First-principles data

Q: What does DFT (PBEsol) give for NiCuAl4 (P4/mmm) (at the lattice parameters of PtCuAl4)?
A: The DOS within ~0.2 eV of EF is 0.363 states/eV per atom.